* barium zirconium titanium oxide Ba2ZrTiO6 (P4/mmm, tetragonal), (100) in-plane biaxial strain of +1%: DFT-LDA calculated min. direct gap 2.094 eV
* CaZnO2 (P-6m2): DFT (PBE) calculated min. direct gap 1.165 eV
* In3Ga3S2Se4 (Cm, monoclinic), (001) in-plane biaxial strain of -1.5%: PBE+D3(BJ) volume per atom 25.1 Å^3/atom
* zinc sulphide (P63/mmc, hexagonal): r2SCAN+D3(BJ) total energy with respect to the P63mc structure (form 1) 307.2 meV per atom
* NaCl-type magnesium telluride, NaCl-type starting structure: PET-MAD-S 1.6+D3(BJ) (machine-learned potential) formation enthalpy -1.02 eV/atom [experimental value: MgTe (wurtzite (B4), P63mc): formation enthalpy -208 kJ/mol (298 K)]
* cobalt palladium silicide Co2PdSi6 (P-3m1, trigonal): DFT (PBEsol) mass density 5.377 g/cm^3, mean distance to the closest neighbouring atom 2.290 Å, cell length a 3.820 Å, cell parameter along the c axis 9.601 Å, average distance from the Pd site to its 8 nearest neighbors 2.465 Å
* cubic perovskite BTO, uniaxially strained by -3.6% along [111], zero transverse strain: GW (G₀W₀@PBE) calculated min. direct gap 3.004 eV [experimental value: unstrained BaTiO3 (Pm-3m): band gap 3.41 eV (thermal gap from high-temperature equilibrium conductivity (above 600 C), conductivity minimum vs PO2)]
* BaMgC2O6 (R-3m, rhombohedral), under biaxial strain of +2.25% in the (10-10) plane, other dimensions fixed: r2SCAN meta-GGA calculated bandgap energy 4.64 eV
* ZrSi3C4 (P3m1, trigonal): GFN1-xTB (tight binding) elastic stiffness c11 323.6 GPa, elastic stiffness c12 104.4 GPa, elastic stiffness c13 79.06 GPa, elastic stiffness c33 315.8 GPa, elastic stiffness c44 -25.46 GPa
* yttrium scandium gallium nitride YScGaN3 (P3m1, trigonal): DFT (PBE) electron band mass 0.37 m_e
* MoSeTe (P-6m2, hexagonal): rev-vdW-DF2 electron band mass 0.70 m_e
* AgAl intermetallic (P-6m2, hexagonal), under biaxial strain of +2% in the (0001) plane, other dimensions fixed: EAM (force field) (remark: doubtful: it relaxed to a cell whose proportions differ from the given one's by over 8%) strain energy 9.762 meV per atom, avg. in-plane stress (+ = tension) 4.227 GPa
* tin lead hafnium oxide SnPbHf2O6 (Amm2, orthorhombic): DFT (PBE) volume per atom 14.7 Å^3/atom
* PtPdGeSi (Pm), +3% biaxial strain in the (010) plane: vdW-DF-cx density of states within about 0.2 eV of the Fermi energy 0.266 states/eV per atom
* indium gallium aluminum nitride InGaAl2N4 (P-42m, tetragonal), uniaxial strain ∥ [001]: -0.8%: HSE06@PBE calculated bandgap energy 3.14 eV
* β-MgPd3 (Pm-3m): DFT (PBEsol) volume per atom 14.9 Å^3/atom